Simulation summary

Within an optimally tuned hybrid with spin-orbit coupling, Na<sub>2</sub>CuAlP<sub>2</sub> in Ibam is found to have a calculated E<sub>g</sub> of 2.14 eV.
NaCuZnS<sub>2</sub> in P3m1 was studied in HSE06, where its calculated E<sub>g</sub> equals 1.43 eV.
TlCdZrF<sub>7</sub> in Cmcm was studied in HSE06, where its calculated E<sub>g</sub> equals 6.40 eV.
TlYS<sub>2</sub> in R-3m was studied in r2SCANh, where its calculated E<sub>g</sub> equals 2.22 eV.